CoRh2O4 (Fd-3m), start: r²SCAN / DFT (r²SCAN) / band gap of the r2SCAN run from which G0W0 starts: 1.05 eV
La2TiVO6 (P21/c), start: r²SCAN / DFT (r²SCAN) / band gap of the r2SCAN run from which G0W0 starts: 0.66 eV
Mg3VO4 (Pm-3m), start: r²SCAN / DFT (r²SCAN) / band gap of the r2SCAN run from which G0W0 starts: 1.68 eV